Computed values

formula; space group; functional; remark; energy of mixing from Cu3SbSe4 and Au3SbSe4 in the I-42m structure [meV/atom]
Au2 Cu1 Sb1 Se4; No. 82; HSE06 hybrid DFT; doubtful: the cell and its end members may not have kept one structure; -0.659